ωB97X-D3(BJ) run on formation of W(NH2)(OH)Cl4 from WOCl4 and NH3 via gas-phase addition finished: first reactant's Hirshfeld charge on tungsten = 0.69 e, d(H–N) of the reacting bond in the second reactant = 1.01 Å, Mayer bond order in reactant 2 of the H–N bond involved in the reaction = 1.00
transition-state theory on HSE06-D3(BJ)//r2SCAN+rVV10 run on a-Si3N4 surface bearing 4.3 NH2 groups and 4.3 NH groups per nm², reaction Mo(CO)6 → Mo(CO)5* + CO at a full inhibitor layer of acetic acid (bound by AcOH + NH2* → C2H3O2* + NH3; 4.3 per nm²), less one molecule per cell,, in-plane cell area 1.16 nm², pressure of the gas 10 Pa (remark: not checked against measurements; its edge-sharing tetrahedra may be unusually reactive; one patch of a glass that a learned potential made; the slab has a lower form; with estimated vibrations) finished: log10 of the site-normalized net reaction rate in s⁻¹ at 150 °C, with competing channels neglected = -8.7, log10 of the site-normalized net reaction rate in s⁻¹ at 250 °C, with competing channels neglected = -7.1, log10 of the site-normalized net reaction rate in s⁻¹ at 350 °C, with competing channels neglected = -6.0
detailed balance with unit sticking on r2SCAN+rVV10//rev-vdW-DF2 run on HiPr-amd adsorbed on Si-terminated NiSi2(111), HiPr-amd: N,N'-diisopropylacetamidine (remark: the same calculation in rev-vdW-DF2 missed its lab check on binding energies) finished: base-10 logarithm of the desorption rate constant in s⁻¹ at 200 °C = 3.3, base-10 logarithm of the desorption rate constant in s⁻¹ at 300 °C = 6.1, base-10 logarithm of the desorption rate constant in s⁻¹ at 400 °C = 8.0
PBE0-D3(BJ)//ωB97X-D3(BJ) run on dissociative ionization of gaseous Y(NH2)2 to Y(NH2)⁺ + NH2 + 2e⁻ by electron impact (remark: not checked against measurements) finished: 0 K thermochemical limit for the reaction = 9.64 eV
r2SCAN run on cubic Y2O3 (Ia-3), Se on O's site (remark: this charge state isn't settled) finished: shortest Se–Y separation, defect charge -1 = 2.55 Å, magnitude of the Se displacement from its lattice site for defect charge -1 = 0.50 Å
LAK on r2SCAN geometries run on a-InZnO (In:Zn = 1:2), O atom (bonded to 4 Zn; 3.45 Å from the defect) at interstitial H (charge -1; as H on metal; nearest metals Zn at 1.7 Å, Zn at 1.8 Å, In at 2.1 Å, Zn at 3.1 Å and Zn at 3.7 Å) (remark: such values missed their lab check; a learned potential made the glass; usually not the lowest form at this charge) finished: oxygen-17 quadrupolar coupling C_Q = 2.62 MHz
optB88-vdW//rev-vdW-DF2 run on CNH* → NH* + C* on C-precovered Rh(111) (4.0 C/nm²), lateral cell area: 1.01 nm² (remark: the same calculation in rev-vdW-DF2 missed its lab check on clean surfaces' barriers; the barrier may be too high, as the path starts above the reactants' lowest state; the layer rearranges into a higher form than its reference, and a lower one may exist) finished: reaction barrier measured from the adsorbed reactant = 2.02 eV, transition-state energy relative to that on the clean surface, both referenced to the gas phase = 0.74 eV
r2SCAN+rVV10 run on 0.5 ML O/Mo(110) in the (2×1) phase with O in threefold hollows, reaction MeOH → OMe* + H* (dissociative adsorption), lateral cell area of 1.12 nm² finished: d(H–O) at the TS (bond cleaved) = 1.23 Å, lower bound on the imaginary mode frequency at the first-order saddle point = 822 cm⁻¹
r2SCAN+rVV10 run on a free-standing (110) film of 6 cation layers cut from tetragonal (P42/nmc) ZrO2, indexed on a 3.6 × 3.6 × 5.2 Å cell, with 4 H2O taken up on each face per 26 Å² cell (remark: not checked against measurements; some molecules are loosely bound and turn easily; sensitive to the arrangement of H; the k-mesh can miss a band edge) finished: depth of the bulk conduction band minimum below the mean vacuum level of the two faces = 2.13 eV
RPBE on r2SCAN+rVV10 geometries run on short-circuited ZrB2(0001)/AlN(0001)/ZrB2(0001) capacitor with a wurtzite film and B-terminated electrodes, idealized single-domain stack with sharp interfaces, film of 8 cation planes, its in-plane lattice imposed on ZrB2 (AlB2 prototype) (remark: the same calculation in r2SCAN+rVV10 missed its lab check; includes any change in the interface's bonding) finished: change in electron Schottky barrier height on polarization reversal (P away from minus toward the electrode) = -1.34 eV
PBEsol run on RP Sr5Ti4O13, (001) film at -2% biaxial strain, space group Ccce, the ideal Ruddlesden-Popper cell's axes a ≤ b (remark: the same calculation in PBEsol on the r2SCAN+rVV10 structure missed its lab check) finished: electronic contribution to the permittivity along a = 5.92, ε∞ along b = 5.92, cc component of the high-frequency dielectric tensor ε∞ = 5.61
optB88-vdW//rev-vdW-DF2 run on the reaction Al(CH3)Cl2* → AlCl2* + CH3* on Al/Ni-terminated NiAl(110) (remark: the same calculation in rev-vdW-DF2 missed its lab check) finished: reaction barrier measured from the adsorbed reactant = 0.73 eV, transition-state energy referenced to the vapour-phase reactant = -0.85 eV
B3LYP-D4/C-PCM with no outer waters run on [Ta(CH4N2O)(OH)5] dissolved in water, octahedral, singlet, ligand bound by 1 carbonyl O; ligand, in any protonation state: urea finished: highest vibrational wavenumber in the harmonic approximation = 3839 cm⁻¹
ωB97M-V//ωB97X-D3(BJ) run on gaseous AlMe(OH)2, name: dihydroxo(methyl)aluminium finished: C 2p character of the orbital vacated on vertical ionization = 54 %, O 2p character of the orbital vacated on vertical ionization = 31 %, H 1s character of the orbital vacated on vertical ionization = 4 %, r.m.s. radius of the orbital that loses an electron on vertical ionisation = 1.8 Å
r2SCAN run on a-InZnO (In:Zn = 2:1), In atom (bonded to 5 O at 2.06 to 2.28 Å), pristine structure from quench run 1 (remark: such values missed their lab check, which had only other elements; a learned potential made the glass) finished: ¹¹⁵In quadrupolar coupling constant C_Q = -258 MHz, EFG tensor asymmetry = 0.56
HISS run on nitrogen incorporated in place of oxygen in an amorphous Ga-Zn-O network (Ga-to-Zn ratio of 1 to 2), O site initially coordinated by four Zn (1.96, 1.97, 1.99, 2.00 Å), Fermi level at the CBM, chemical potentials from ½N2 and ½O2 (remark: a learned potential made the glass; not checked against measurements, and a related check on crystals missed; a single hole may be bound too weakly; one site in one model) finished: ΔEf (charge 0) = 4.85 eV